Computed values

Q: What does r2SCAN give for the (001) facet of Cs2K (P4_2/mnm) (remark: perhaps lowered by a distortion)?
A: The surface energy is 0.09 J/m².

Q: What does r2SCAN give for Ru4Si7 (R3)?
A: The shear modulus is 47 GPa and the Young's modulus is 130 GPa.

Q: What does r2SCAN+rVV10 give for Si2BC2P (Cmc21)?
A: The energy of formation is -0.20 eV per atom.

Q: What does r2SCAN+rVV10 give for the (010) facet of In3Li3Se4SiTe4 (Pc)?
A: The surface energy is 0.43 J/m².

Q: What does r2SCAN+rVV10 give for Na5TaWSe8 (C2)?
A: The density is 4.45 g/cm³ and the cohesive energy is 3.89 eV/atom.

Q: What does r2SCAN+U give for Y18MgMo5O36 (P3)?
A: The volume is 14.2 Å³ per atom.

Q: What does r2SCAN give for the (11-20) facet of Ir3Os3Re (P6_3/m)?
A: The surface energy is 3.64 J/m².

Task: estimate the r2SCAN+rVV10 result for GeNa2P2Sn (Pm).
Answer: calculated band gap 0.86 eV